Simulation summary

amorphous mixed oxide of indium, gallium and zinc in the atomic proportions 10:1:1, O atom (bonded to 3 In; 3.68 Å from the defect) at an O vacancy (charge 0; the missing O was bonded to 2 In, 1 Ga and 1 Zn; nearest metals In at 1.4 Å, Ga at 1.7 Å, In at 2.5 Å, Zn at 2.6 Å and In at 3.5 Å) | r2SCAN (remark: not checked against measurements; a learned potential made the glass; with the core hole its sign may differ) | initial-state O 1s binding-energy shift (relative to its element's mean in the defect-free film): -0.22 eV | initial-state O 1s binding-energy shift (relative to the same atom without the defect): -0.18 eV